Calculated properties

| Compound | Space group | System | Theory | Pd–C interatomic distance (4 closest C neighbours) [Å] | Radial force constant kr between Pd and each of its 4 nearest C neighbours [eV/Å²] |
|---|---|---|---|---|---|
| C | Fd-3m | Pd on C's site, charge -1, 3 unpaired electrons | r2SCAN | 1.87 | 24.8 |